Relaxed structures from a DFT study of interstitial H near the interface of Al2O3 on Ge(001)

They can include metastable forms and reference structures, such as a clean host or a free molecule. Learned potentials proposed many of the starting structures, and made any amorphous part.

A periodic cell (Al52Ge96H5O90, net moment 1 μB), relaxed in r2SCAN:
243
Lattice="11.3521 0 0 0 11.3521 0 0.9681 0.4424 29.8057" pbc="T T T"
O 8.561 8.761 0.083
Ge 5.071 10.605 0.439
Ge 2.112 1.992 0.49
Ge 4.438 4.25 0.461
Ge 7.509 1.444 0.699
Ge 10.62 4.901 0.743
Ge 1.101 6.563 0.812
Ge 7.491 7.466 0.861
Ge 9.914 9.732 0.896
Ge 3.371 0.339 1.872
Ge 0.323 3.034 1.889
Ge 5.996 2.953 1.919
Ge 3.109 5.754 1.944
Ge 5.86 8.826 1.994
Ge 8.872 5.864 2.113
Ge 0.27 8.488 2.09
Ge 8.797 0.085 2.204
Ge 1.784 10.146 3.23
Ge 4.488 7.273 3.336
Ge 10.313 1.579 3.391
Ge 1.778 4.315 3.447
Ge 7.357 4.426 3.376
Ge 4.647 1.612 3.495
Ge 10.207 7.248 3.632
Ge 7.358 10.024 3.559
Ge 0.378 0.148 4.779
Ge 8.81 2.982 4.78
Ge 5.946 5.865 4.784
Ge 3.091 8.687 4.764
Ge 5.989 0.148 4.916
Ge 3.172 2.96 4.902
Ge 0.334 5.754 4.87
Ge 8.789 8.662 4.987
Ge 1.714 7.253 6.245
Ge 4.525 10.061 6.246
Ge 1.745 1.535 6.293
Ge 7.429 1.581 6.28
Ge 4.57 4.44 6.259
Ge 10.224 4.37 6.255
Ge 7.354 7.212 6.312
Ge 10.27 10.124 6.263
Ge 8.84 0.162 7.693
Ge 0.283 2.961 7.677
Ge 5.975 2.997 7.67
Ge 3.131 5.832 7.666
Ge 8.811 5.789 7.682
Ge 0.28 8.647 7.667
Ge 5.938 8.663 7.688
Ge 3.146 11.462 7.702
Ge 4.566 1.558 9.106
Ge 10.238 1.567 9.128
Ge 1.707 4.403 9.092
Ge 7.404 4.38 9.103
Ge 4.532 7.243 9.097
Ge 10.212 7.229 9.113
Ge 1.699 10.056 9.086
Ge 7.388 10.082 9.097
Ge 5.999 0.161 10.541
Ge 3.078 2.929 10.506
Ge 8.798 2.962 10.538
Ge 5.98 5.825 10.465
Ge 11.64 5.809 10.538
Ge 3.093 8.64 10.499
Ge 8.774 8.64 10.524
Ge 11.665 11.488 10.502
Ge 4.549 4.389 11.815
Ge 4.502 10.08 11.875
Ge 10.213 10.109 11.885
Ge 1.675 1.521 12.008
Ge 7.425 1.559 12.018
Ge 10.238 4.348 11.954
Ge 7.341 7.214 11.957
Ge 1.688 7.267 11.971
Ge 5.921 3.041 13.309
Ge 3.158 5.768 13.254
Ge 8.801 5.766 13.324
Ge 5.852 8.659 13.298
Ge 11.606 8.758 13.352
Ge 3.117 11.421 13.388
Ge 8.923 11.496 13.422
Ge 11.523 2.85 13.453
Ge 1.77 4.303 14.629
Ge 7.322 10.081 14.619
Ge 4.628 1.488 14.715
Ge 10.171 7.295 14.678
Ge 7.444 4.303 14.795
Ge 4.46 7.202 14.752
Ge 1.632 10.137 14.922
Ge 10.108 1.602 15.152
Ge 11.728 5.86 15.825
Ge 6.409 0.49 15.99
Ge 6.235 6.039 15.982
Ge 8.546 8.566 16.029
Ge 3.073 2.78 16.082
Ge 2.759 8.339 16.155
Ge 7.948 2.429 16.361
Ge 11.888 0.398 16.561
O 7.441 7.225 16.699
O 1.469 7.022 16.841
H 10.998 5.17 16.993
O 1.745 1.871 17.081
O 6.33 3.144 17.412
O 9.104 9.461 17.401
H 5.867 11.484 17.362
O 3.561 9.111 17.482
O 3.529 3.535 17.646
O 5.735 5.848 17.725
O 8.664 2.309 18.078
O 11.684 10.998 18.111
O 6.486 9.162 18.204
Al 5.19 4.218 18.365
Al 1.799 3.067 18.545
Al 6.608 7.344 18.496
Al 0.962 6.741 18.579
Al 4.791 9.201 18.66
O 1.59 5.025 18.816
Al 7.007 2.433 18.982
O 11.378 2.995 18.986
Al 8.335 9.37 18.998
O 1.249 8.306 19.198
O 5.725 1.321 19.295
O 10.727 6.204 19.341
O 8.104 7.573 19.429
Al 11.681 9.76 19.378
Al 9.823 2.201 19.535
O 5.049 7.693 19.558
O 6.588 3.98 19.778
O 4.296 4.777 19.813
O 10.046 9.155 19.859
O 4.47 10.389 19.935
Al 11.169 4.549 19.987
O 7.691 10.647 20.082
O 2.471 2.952 20.216
Al 6.02 11.312 20.237
Al 2.616 4.835 20.303
Al 9.774 7.424 20.326
O 8.063 1.895 20.362
O 10.232 0.7 20.594
O 9.715 3.752 20.637
O 1.355 10.677 20.705
O 2.807 6.52 20.977
Al 5.529 4.44 21.103
Al 4.328 7.371 21.11
Al 3.096 10.452 21.072
O 0.991 4.881 21.301
Al 8.527 0.35 21.376
Al 8.35 3.185 21.579
Al 11.612 0.426 21.657
O 5.554 6.158 21.69
O 11.16 7.383 21.749
O 8.798 6.912 21.812
Al 2.703 2.354 21.877
Al 1.322 6.528 21.93
O 3.452 0.622 22.023
O 3.553 8.925 21.967
O 6.287 11.5 22.032
O 4.586 3.29 22.072
O 0.966 1.874 22.338
Al 7.137 6.693 22.274
O 7.315 4.4 22.365
O 6.393 8.386 22.461
O 8.747 1.745 22.584
O 8.538 10.381 22.717
Al 4.903 0.591 23.073
Al 10.027 7.108 23.078
H 5.765 8.06 23.191
Al 6.851 9.96 23.237
O 11.289 10.89 23.172
O 2.586 3.24 23.487
O 1.787 6.643 23.565
Al 3.813 9.074 23.748
Al 4.304 3.458 23.823
O 5.104 10.354 23.853
O 7.421 6.433 24.011
Al 9.799 10.268 24.026
Al 0.905 2.693 24.065
Al 7.139 4.586 24.173
O 10.407 5.795 24.241
O 9.982 8.458 24.199
O 4.852 1.827 24.315
Al 8.868 1.864 24.297
O 4.591 7.628 24.281
O 10.308 2.903 24.442
O 5.318 4.787 24.518
O 7.377 2.792 24.607
O 2.583 10.01 24.637
Al 1.055 10.935 24.582
Al 0.809 5.927 24.727
O 7.175 9.176 24.92
O 9.033 11.6 25.014
O 1.337 1.245 25.074
O 0.891 4.243 25.183
Al 9.968 4.408 25.416
Al 4.949 6.365 25.427
Al 7.689 7.503 25.407
O 11.208 10.082 25.584
O 8.19 4.72 25.726
Al 10.737 8.267 25.967
Al 5.196 1.484 26.068
O 12.047 7 26.124
O 6.604 0.399 26.213
O 3.747 0.58 26.441
Al 7.326 3.261 26.391
Al 6.464 10 26.376
Al 3.268 10.156 26.381
O 6.366 6.909 26.471
O 9.077 7.659 26.456
O 2.801 3.108 26.632
O 3.787 5.899 26.663
Al 2.164 1.454 26.802
O 5.661 3.006 26.822
Al 8.43 11.705 26.774
O 2.805 8.495 26.922
O 8.536 2.168 26.954
Al 0.95 3.848 26.965
O 4.9 9.609 26.97
O 10.49 4.068 27.065
O 1.721 10.968 27.228
Al 2.167 6.842 27.268
O 7.967 9.993 27.385
O 11.976 2.185 27.51
Al 11.298 10.589 27.471
O 10.029 0.417 27.585
Al 3.516 4.363 27.582
O 10.764 8.919 27.674
Al 10.18 2.298 27.8
O 1.821 5.103 27.844
Al 9.034 8.688 28.013
Al 6.441 6.829 28.29
Al 3.903 8.609 28.433
O 6.296 5.183 28.845
O 2.67 1.378 28.939
O 8.028 7.475 28.922
H 5.589 10.536 28.903
O 2.552 7.355 28.96
Al 2.17 11.061 29.013
O 5.265 7.774 29.055
H 11.013 5.105 29.165
O 4.004 3.807 29.312
O 11.805 10.822 29.319
O 3.331 9.929 29.43
O 9.653 2.62 29.456
O 7.369 0.77 29.641

A periodic cell (Al52Ge96H5O90, net moment 1 μB), relaxed in r2SCAN:
243
Lattice="11.3521 0 0 0 11.3521 0 0.9681 0.4424 29.8057" pbc="T T T"
O 8.54 8.764 0.077
Ge 5.059 10.593 0.43
Ge 2.094 1.988 0.508
Ge 4.42 4.247 0.472
Ge 7.487 1.441 0.687
Ge 10.604 4.893 0.751
Ge 1.083 6.561 0.819
Ge 7.483 7.464 0.863
Ge 9.894 9.729 0.895
Ge 3.357 0.324 1.866
Ge 5.978 2.943 1.92
Ge 0.307 3.028 1.901
Ge 3.092 5.752 1.951
Ge 5.847 8.819 1.994
Ge 8.858 5.859 2.117
Ge 0.249 8.486 2.093
Ge 8.781 0.087 2.198
Ge 1.772 10.136 3.233
Ge 4.477 7.267 3.34
Ge 10.298 1.572 3.396
Ge 7.342 4.417 3.376
Ge 4.632 1.598 3.494
Ge 1.764 4.311 3.453
Ge 10.194 7.24 3.637
Ge 7.348 10.021 3.556
Ge 0.366 0.14 4.78
Ge 8.796 2.976 4.783
Ge 5.935 5.857 4.785
Ge 3.078 8.677 4.768
Ge 5.978 0.141 4.916
Ge 3.162 2.952 4.901
Ge 0.323 5.75 4.875
Ge 8.778 8.659 4.986
Ge 4.515 10.053 6.246
Ge 1.735 1.528 6.292
Ge 7.418 1.573 6.281
Ge 4.561 4.43 6.259
Ge 10.214 4.363 6.255
Ge 1.705 7.245 6.251
Ge 7.345 7.206 6.31
Ge 10.262 10.117 6.264
Ge 8.833 0.155 7.692
Ge 0.276 2.954 7.677
Ge 5.968 2.989 7.671
Ge 3.125 5.823 7.667
Ge 8.804 5.784 7.681
Ge 0.273 8.641 7.669
Ge 5.931 8.656 7.686
Ge 3.139 11.456 7.7
Ge 4.559 1.55 9.106
Ge 10.233 1.559 9.127
Ge 1.702 4.395 9.091
Ge 7.399 4.373 9.101
Ge 4.527 7.235 9.095
Ge 10.206 7.221 9.113
Ge 1.695 10.051 9.085
Ge 7.383 10.074 9.095
Ge 3.074 2.922 10.504
Ge 8.796 2.957 10.535
Ge 5.977 5.819 10.463
Ge 11.639 5.804 10.536
Ge 3.091 8.635 10.496
Ge 8.771 8.635 10.524
Ge 5.997 11.507 10.538
Ge 11.663 11.484 10.502
Ge 4.546 4.383 11.812
Ge 10.241 4.341 11.949
Ge 4.501 10.073 11.871
Ge 10.213 10.103 11.883
Ge 1.675 1.516 12.008
Ge 7.425 1.553 12.014
Ge 7.339 7.207 11.952
Ge 1.687 7.263 11.969
Ge 5.921 3.035 13.302
Ge 3.159 5.763 13.25
Ge 8.805 5.762 13.316
Ge 5.853 8.654 13.295
Ge 11.61 8.755 13.35
Ge 3.122 11.418 13.384
Ge 8.929 11.495 13.418
Ge 11.529 2.849 13.454
Ge 1.779 4.301 14.634
Ge 7.328 10.074 14.609
Ge 4.635 1.482 14.712
Ge 4.462 7.196 14.748
Ge 10.176 7.286 14.672
Ge 7.448 4.299 14.779
Ge 1.638 10.139 14.918
Ge 10.114 1.605 15.151
Ge 11.735 5.86 15.829
Ge 6.422 0.482 15.98
Ge 6.243 6.033 15.972
Ge 8.552 8.558 16.017
Ge 3.089 2.778 16.086
Ge 2.764 8.339 16.148
Ge 7.946 2.434 16.358
Ge 0.553 0.409 16.56
O 7.45 7.219 16.685
O 1.465 7.038 16.836
H 11.015 5.175 17.006
O 1.76 1.881 17.088
O 6.355 3.12 17.391
O 9.113 9.453 17.388
H 5.88 11.478 17.353
O 3.566 9.1 17.478
O 3.556 3.536 17.645
O 5.755 5.833 17.713
O 8.693 2.306 18.067
O 11.7 10.989 18.097
O 6.492 9.152 18.191
Al 5.23 4.207 18.376
Al 6.617 7.33 18.492
Al 1.834 3.105 18.552
Al 0.975 6.745 18.58
Al 4.796 9.177 18.657
O 1.648 5.061 18.827
Al 7.035 2.41 18.974
O 11.408 3.027 18.984
Al 8.338 9.359 18.981
O 1.26 8.303 19.216
O 5.748 1.299 19.274
O 10.742 6.196 19.349
O 8.119 7.563 19.414
Al 11.688 9.762 19.375
Al 9.858 2.204 19.522
O 5.073 7.675 19.551
O 6.615 3.958 19.738
O 4.35 4.757 19.825
O 10.053 9.154 19.847
O 4.466 10.371 19.927
Al 11.206 4.558 20.021
O 7.697 10.638 20.06
O 2.485 2.983 20.221
Al 6.022 11.29 20.221
Al 2.685 4.885 20.32
Al 9.784 7.426 20.317
O 8.093 1.874 20.351
O 10.254 0.685 20.562
O 9.764 3.727 20.671
O 1.353 10.686 20.697
Al 5.606 4.41 21.117
O 2.93 6.548 21.054
Al 3.089 10.468 21.058
Al 4.478 7.443 21.181
O 1.049 4.939 21.307
Al 8.55 11.664 21.346
Al 8.398 3.122 21.59
Al 11.613 0.43 21.652
O 5.623 6.118 21.698
O 11.191 7.391 21.745
O 8.796 6.955 21.818
Al 2.711 2.37 21.868
Al 1.395 6.588 21.933
O 3.445 0.632 22.015
O 3.498 8.963 21.992
O 6.262 11.486 22.011
O 4.587 3.275 22.068
Al 7.099 6.919 22.239
O 0.966 1.88 22.33
O 7.284 4.251 22.336
O 6.228 8.451 22.254
O 8.796 1.674 22.577
O 8.505 10.335 22.686
Al 4.904 0.605 23.058
Al 10.049 7.12 23.056
Al 6.776 9.888 23.127
O 11.266 10.891 23.166
O 2.579 3.246 23.488
O 1.804 6.694 23.594
Al 3.775 9.152 23.728
Al 4.296 3.443 23.811
H 5.379 7.707 23.777
O 5.08 10.368 23.864
O 7.345 6.455 23.956
Al 9.758 10.256 23.989
Al 0.897 2.694 24.05
Al 7.13 4.576 24.095
O 10.406 5.799 24.213
O 9.973 8.456 24.194
O 4.837 1.82 24.319
Al 8.867 1.84 24.288
O 4.566 7.614 24.332
O 10.3 2.897 24.418
O 5.305 4.775 24.515
O 7.375 2.773 24.574
Al 1.02 10.941 24.585
Al 0.802 5.936 24.714
O 2.554 10.018 24.655
O 7.118 9.112 24.86
O 9.02 11.574 25.004
O 1.322 1.25 25.071
O 0.873 4.25 25.171
Al 9.961 4.408 25.378
Al 7.689 7.469 25.384
Al 4.966 6.258 25.511
O 11.197 10.076 25.593
O 8.176 4.73 25.653
Al 10.719 8.271 25.959
Al 5.188 1.477 26.067
O 12.019 6.997 26.122
O 6.59 11.736 26.196
Al 7.324 3.257 26.337
Al 6.445 9.982 26.313
O 9.063 7.642 26.443
Al 3.243 10.167 26.396
O 3.731 0.589 26.46
O 6.368 6.867 26.471
O 2.768 3.118 26.648
O 3.755 5.887 26.693
Al 2.139 1.46 26.805
O 5.673 2.999 26.801
Al 8.409 11.689 26.756
O 8.529 2.159 26.908
O 2.781 8.488 26.911
O 4.883 9.586 26.919
Al 0.909 3.851 26.954
O 10.454 4.069 27.038
O 1.699 10.976 27.23
Al 2.113 6.852 27.28
O 7.943 9.965 27.338
O 11.941 2.186 27.498
Al 11.275 10.582 27.471
Al 3.446 4.367 27.625
O 9.997 11.756 27.589
O 10.742 8.909 27.672
Al 10.149 2.292 27.783
O 1.765 5.112 27.849
Al 9.012 8.679 27.999
Al 6.44 6.818 28.303
Al 3.885 8.599 28.418
O 6.285 5.178 28.86
O 8.02 7.467 28.921
H 5.59 10.512 28.894
O 2.632 1.388 28.95
O 2.531 7.356 28.962
O 5.25 7.77 29.032
Al 2.149 11.067 29.013
H 10.992 5.092 29.177
O 3.974 3.817 29.321
O 11.786 10.812 29.316
O 9.614 2.625 29.433
O 3.324 9.936 29.392
O 7.356 0.757 29.631

A periodic cell (Al52Ge96H5O90, charge -1), relaxed in r2SCAN:
243
Lattice="11.3521 0 0 0 11.3521 0 0.9681 0.4424 29.8057" pbc="T T T"
O 8.559 8.74 0.09
Ge 2.094 1.969 0.524
Ge 4.414 4.217 0.491
Ge 5.035 10.577 0.452
Ge 7.521 1.414 0.71
Ge 10.607 4.866 0.722
Ge 1.087 6.529 0.801
Ge 7.482 7.447 0.819
Ge 9.911 9.708 0.87
Ge 3.372 0.326 1.911
Ge 5.999 2.925 1.924
Ge 0.315 3.027 1.913
Ge 3.093 5.733 1.949
Ge 5.851 8.789 1.981
Ge 8.863 5.848 2.093
Ge 0.269 8.465 2.066
Ge 8.802 0.044 2.208
Ge 1.778 10.113 3.223
Ge 4.487 7.242 3.331
Ge 10.312 1.542 3.39
Ge 7.362 4.403 3.371
Ge 4.665 1.588 3.516
Ge 1.777 4.298 3.461
Ge 7.357 9.982 3.549
Ge 10.209 7.223 3.614
Ge 0.386 0.121 4.783
Ge 8.825 2.962 4.78
Ge 5.951 5.842 4.783
Ge 3.105 8.671 4.763
Ge 6.008 0.114 4.916
Ge 3.179 2.938 4.908
Ge 0.333 5.734 4.868
Ge 8.791 8.626 4.978
Ge 1.719 7.229 6.237
Ge 4.542 10.035 6.246
Ge 1.757 1.504 6.292
Ge 7.444 1.551 6.274
Ge 10.24 4.342 6.256
Ge 4.576 4.416 6.259
Ge 7.363 7.181 6.31
Ge 10.271 10.091 6.253
Ge 8.86 0.137 7.696
Ge 0.301 2.931 7.679
Ge 5.995 2.973 7.663
Ge 3.146 5.819 7.671
Ge 8.82 5.753 7.676
Ge 0.292 8.626 7.664
Ge 5.952 8.634 7.687
Ge 3.166 11.436 7.696
Ge 4.591 1.527 9.097
Ge 10.258 1.539 9.133
Ge 7.417 4.35 9.101
Ge 1.728 4.371 9.093
Ge 4.552 7.218 9.105
Ge 10.225 7.191 9.096
Ge 1.722 10.028 9.074
Ge 7.402 10.052 9.093
Ge 3.132 2.915 10.51
Ge 8.8 2.926 10.535
Ge 6.001 5.795 10.472
Ge 11.655 5.781 10.532
Ge 3.112 8.622 10.495
Ge 8.791 8.599 10.513
Ge 0.346 11.458 10.494
Ge 6.026 11.492 10.543
Ge 4.603 4.349 11.848
Ge 10.221 4.336 11.934
Ge 4.518 10.062 11.867
Ge 10.244 10.058 11.85
Ge 1.73 1.487 11.988
Ge 7.439 1.536 12.039
Ge 1.71 7.239 11.955
Ge 7.363 7.181 11.964
Ge 3.188 5.748 13.232
Ge 5.89 8.661 13.289
Ge 11.615 8.711 13.329
Ge 11.568 2.849 13.377
Ge 5.951 2.994 13.386
Ge 8.795 5.721 13.363
Ge 3.198 11.434 13.413
Ge 8.923 11.404 13.379
Ge 1.771 4.293 14.585
Ge 4.517 7.165 14.719
Ge 10.178 7.276 14.685
Ge 7.28 10.122 14.652
Ge 4.751 1.392 14.84
Ge 7.507 4.209 14.885
Ge 1.684 10.08 14.857
Ge 10.278 1.433 15.004
Ge 11.754 5.85 15.83
Ge 3.023 2.713 16.004
Ge 6.308 6.027 15.963
Ge 8.53 8.571 16.008
Ge 2.784 8.295 16.116
Ge 8.274 2.207 16.188
Ge 6.454 0.363 16.353
Ge 0.635 0.32 16.534
O 7.488 7.204 16.682
O 1.49 7.027 16.818
H 11.057 5.132 16.997
O 1.732 1.832 17.052
O 3.476 9.162 17.435
O 9.07 9.5 17.363
O 6.116 3.305 17.535
O 3.385 3.599 17.532
O 5.622 5.961 17.645
O 8.732 2.503 17.93
O 6.366 9.157 18.108
O 11.672 10.932 18.056
Al 4.927 4.373 18.179
H 5.065 1.388 18.504
Al 6.531 7.39 18.527
Al 1.787 3.176 18.552
Al 1.008 6.731 18.605
Al 4.691 9.168 18.644
O 1.754 5.106 18.819
Al 7.087 2.639 18.854
O 11.396 3.066 18.972
Al 8.396 9.349 18.995
O 5.779 1.341 19.143
O 1.281 8.298 19.209
O 10.754 6.168 19.306
O 8.083 7.589 19.37
Al 11.69 9.741 19.394
Al 9.844 2.196 19.534
O 4.978 7.689 19.544
O 4.448 4.71 19.798
O 10.058 9.095 19.828
O 4.405 10.465 19.838
O 7.652 10.602 20.006
O 8.104 1.798 20.12
O 6.926 3.912 20.077
Al 11.142 4.551 20.074
Al 6.008 11.25 20.145
O 2.508 2.979 20.176
Al 9.753 7.344 20.315
Al 2.757 4.889 20.358
O 10.224 0.681 20.542
O 9.704 3.707 20.637
O 1.334 10.71 20.666
O 2.984 6.53 21.111
Al 3.069 10.507 21.076
Al 5.66 4.452 21.204
Al 8.357 0.396 21.348
O 1.059 4.932 21.269
Al 4.558 7.516 21.277
Al 8.138 3.227 21.365
Al 11.576 0.446 21.622
O 6.278 0.521 21.749
O 5.689 6.149 21.687
O 8.776 6.686 21.723
O 11.135 7.346 21.727
Al 2.692 2.395 21.866
Al 1.387 6.588 21.927
O 3.461 0.675 21.987
O 4.444 3.395 22.04
O 6.056 8.508 22.009
O 3.444 9.02 21.971
O 0.935 1.897 22.288
Al 7.108 7.041 22.346
O 8.648 1.814 22.449
O 7.129 4.147 22.483
O 8.415 10.47 22.705
Al 5.012 0.648 22.955
Al 9.937 7.112 23.04
H 8.031 8.269 23.137
O 11.266 10.904 23.138
Al 6.881 9.546 23.226
O 2.515 3.225 23.51
O 1.727 6.642 23.587
Al 3.917 9.133 23.695
O 5.239 10.399 23.692
Al 4.229 3.472 23.808
Al 9.747 10.289 23.937
Al 0.838 2.685 24.033
O 7.271 6.354 24.031
Al 8.804 1.861 24.16
Al 7.042 4.536 24.188
O 10.097 8.502 24.155
O 4.845 1.844 24.25
O 10.326 5.813 24.256
O 10.257 2.88 24.399
O 4.451 7.671 24.402
Al 1.068 10.911 24.525
O 5.217 4.755 24.57
O 2.644 10.056 24.612
O 7.349 2.711 24.697
Al 12.08 5.928 24.717
O 1.292 1.231 25.04
O 7.046 9.094 25.02
O 9.037 11.625 24.976
O 12.16 4.238 25.18
Al 9.919 4.38 25.395
Al 4.893 6.364 25.419
Al 7.614 7.427 25.402
O 11.274 10.084 25.595
O 8.146 4.685 25.742
Al 10.741 8.28 25.915
Al 5.187 1.497 26.001
O 12.023 6.982 26.141
O 6.577 0.397 26.219
O 3.736 0.592 26.402
Al 7.302 3.227 26.431
O 9.051 7.666 26.39
Al 6.423 10.008 26.413
Al 3.254 10.149 26.356
O 6.319 6.854 26.514
O 2.765 3.099 26.604
Al 2.133 1.44 26.712
O 3.768 5.893 26.712
Al 8.415 11.719 26.729
O 5.609 3.003 26.844
Al 0.919 3.832 26.952
O 2.768 8.51 26.962
O 8.46 2.147 27.115
O 10.448 4.018 27.06
O 4.863 9.642 27.059
O 1.734 10.978 27.239
Al 2.157 6.824 27.252
O 7.944 10.014 27.399
Al 11.298 10.579 27.417
O 11.977 2.165 27.514
O 10.029 11.759 27.541
Al 3.505 4.326 27.563
O 10.727 8.918 27.648
Al 10.167 2.267 27.803
O 1.798 5.069 27.86
Al 9 8.677 27.932
Al 6.391 6.818 28.302
Al 3.877 8.621 28.45
O 6.296 5.184 28.919
O 8.008 7.475 28.895
H 5.535 10.549 28.908
O 2.665 1.355 29.007
O 2.537 7.328 28.966
Al 2.156 11.047 29.004
O 5.235 7.773 29.101
H 10.991 5.036 29.156
O 11.786 10.809 29.306
O 3.98 3.772 29.359
O 9.718 2.555 29.512
O 3.282 9.903 29.508
O 7.344 0.741 29.712
